Task: estimate the PET-MAD-S 1.6 (machine-learned potential) result for anti-CdI2-type Ta₂C (under biaxial strain of -1% in the (0001) plane).
Answer: wavenumber of the lowest-lying optical phonon at the Brillouin zone centre (negative if imaginary) 112.5 1/cm

Q: What does SevenNet-0 (machine-learned potential) give for Sc2H3P3O9 (space group P63/m)?
A: The wavenumber of the lowest-lying optical phonon at the Brillouin zone centre (negative if imaginary) is 72.85 1/cm.